Computed values

With DFT-LDA, we obtain for monoclinic C5Ge5Si6 (Cm) (at a pressure of 12 GPa) a calculated E_gap of 0.00 eV.